Calculations on C16H22Br6F2Sb2Sn (P-1) with HSE06+D3(BJ) (remark: without LO-TO splitting) yield a maximum zone-center phonon frequency (no LO-TO splitting) of 3242 cm^-1.